Calculated properties

| compound | symmetry | case | method | remark | surface energy per unit area [J/m²] |
|---|---|---|---|---|---|
| (100) monoclinic Rb4AsBr3 surface | No. 4 | - | r2SCAN+rVV10 | perhaps lowered by a distortion | 0.18 |
| (101) tetragonal LaMgZnTaO6 surface | No. 86 | - | r2SCAN meta-GGA | - | 1.34 |
| LiNi2Sn2 | P-3m1 | (11-20) surface, no spin | r2SCAN meta-GGA | - | 0.94 |
| Mg4Sb2O9 | P-3c1 | (0001) surface | r2SCAN meta-GGA | - | 1.22 |